compound  space group  method  result
Nb₄C₅  No. 87  r²SCAN-L  computed E_g 0.00 eV
PtCuAl₂  No. 67  PET-OMat-S (machine-learned potential)  atomic volume 14.0 Å³ per atom